DFT results

Ti3Ag (Pm-3m), (111) surface, 4.7 Å film by DFT (PBEsol) → mean distance to the nearest neighbour 2.729 Å, distance between the film's outermost nuclei 2.357 Å, shortest distance between two atoms 2.700 Å
ordered Ge0.2Si0.8(100) surface (C2/m), 5.6 Å film, hydrogen-capped by HSE06@PBE → theoretical band gap 2.60 eV; vs lab value: Ge0.2Si0.8 (alloy, amorphous): optical gap 1.62 eV (film, hydrogenated (a-Si1-xGex:H), glow discharge)
Ga2NP(11-20) surface (R3m), 3.6 Å film by optB88-vdW → electron affinity 3.71 eV
LaNi2SnSi (I4mm) by DFT (PBE) → volume 18.7 Å³/atom